reaction Rh(MeCp)* → Rh* + (MeCp)* on Rh(211) | harmonic transition-state theory on RPBE//rev-vdW-DF2 (remark: an adsorbate's ring lies on the surface, and has nearly left its metal) | log₁₀ of the forward rate constant kf (s⁻¹) at 200 °C 6.0 | log₁₀ of the forward rate constant kf (s⁻¹) at 300 °C 7.2 | log₁₀ of the forward rate constant kf (s⁻¹) at 400 °C 7.9